CuAl2 in I4/mcm, interstitial C, under 1 bar each of CH4 and H2, if no compound forms
functional: r2SCAN+rVV10 on rescaled r2SCAN geometries
remark: not checked against measurements
base-10 logarithm of the solid solubility of carbon at 100 °C in atoms per matrix atom: -21.9
base-10 logarithm of the solid solubility of carbon at 400 °C in atoms per matrix atom: -10.0
base-10 logarithm of the solid solubility of carbon at 800 °C in atoms per matrix atom: -4.2

iron in Im3̄m, C bound to a monovacancy, ferromagnetic state, vacancies in thermal equilibrium, CH₄ and H₂ partial pressures both 1 bar, provided no compound forms
functional: RPBE
remark: not checked against measurements
base-10 logarithm of the solid solubility of carbon at 100 °C in atoms per matrix atom: -35.7
base-10 logarithm of the solid solubility of carbon at 400 °C in atoms per matrix atom: -17.0
base-10 logarithm of the solid solubility of carbon at 800 °C in atoms per matrix atom: -8.1

tantalum in Im3̄m, interstitial carbon atom (Cᵢ), P_CH₄ = P_H₂ = 1 bar, solid solution only, compounds not considered
functional: RPBE on rescaled r2SCAN geometries
remark: the same calculation in r2SCAN missed its lab check on heats of solution; beyond the dilute limit, so only a formal value
base-10 logarithm of the solid solubility of carbon at 100 °C in atoms per matrix atom: 5.7
base-10 logarithm of the solid solubility of carbon at 400 °C in atoms per matrix atom: 5.6
base-10 logarithm of the solid solubility of carbon at 800 °C in atoms per matrix atom: 5.9

ruthenium monosilicide in Pm3̄m, interstitial carbon atom (Cᵢ), P_CH₄ = P_H₂ = 1 bar, solid solution only, compounds not considered
functional: r2SCAN+rVV10 on rescaled r2SCAN geometries
remark: not checked against measurements
base-10 logarithm of the solid solubility of carbon at 100 °C in atoms per matrix atom: -54.3
base-10 logarithm of the solid solubility of carbon at 400 °C in atoms per matrix atom: -27.8
base-10 logarithm of the solid solubility of carbon at 800 °C in atoms per matrix atom: -15.2

palladium in Fm3̄m, C bound to a monovacancy, equilibrium vacancies, 1 bar CH₄ + 1 bar H₂, compound formation excluded
functional: PBEsol on rescaled r2SCAN geometries
remark: not checked against measurements; run without spin, though r2SCAN would give the crystal moments; a site further from the vacancy may bind it more
base-10 logarithm of the solid solubility of carbon at 100 °C in atoms per matrix atom: -30.2
base-10 logarithm of the solid solubility of carbon at 400 °C in atoms per matrix atom: -14.0
base-10 logarithm of the solid solubility of carbon at 800 °C in atoms per matrix atom: -6.3

titanium disilicide in Fddd, interstitial carbon atom (Cᵢ), P_CH₄ = P_H₂ = 1 bar, solid solution only, compounds not considered
functional: r2SCAN+rVV10 on rescaled r2SCAN geometries
remark: not checked against measurements
base-10 logarithm of the solid solubility of carbon at 100 °C in atoms per matrix atom: -32.4
base-10 logarithm of the solid solubility of carbon at 400 °C in atoms per matrix atom: -15.6
base-10 logarithm of the solid solubility of carbon at 800 °C in atoms per matrix atom: -7.5

scandium trialuminide in Pm3̄m, interstitial carbon atom (Cᵢ), P_CH₄ = P_H₂ = 1 bar, solid solution only, compounds not considered
functional: DFT (r2SCAN)
remark: not checked against measurements
base-10 logarithm of the solid solubility of carbon at 100 °C in atoms per matrix atom: -20.4
base-10 logarithm of the solid solubility of carbon at 400 °C in atoms per matrix atom: -9.1
base-10 logarithm of the solid solubility of carbon at 800 °C in atoms per matrix atom: -3.6